Calculations on As2 Ba1 Cr1 Ni1 [No. 119] with DFT (r2SCAN) (remark: metallic, and in good metals electrons carry most of the heat) yield a bulk over shear modulus of 1.62, a longitudinal sound speed of 4.35 km/s, a transverse sound speed of 2.53 km/s, a mean sound speed of 2.81 km/s, a Debye temperature of 303 K and a minimum lattice thermal conductivity of 0.69 W/(m K). With DFT (r2SCAN), we obtain for Co2 Ni9 Pd1 [No. 123] (remark: metallic, and in good metals electrons carry most of the heat) a bulk over shear modulus of 2.22, a longitudinal sound speed of 5.97 km/s, a transverse sound speed of 3.16 km/s, a mean sound speed of 3.54 km/s, a Debye temperature of 473 K and a minimum lattice thermal conductivity of 1.4 W/(m K).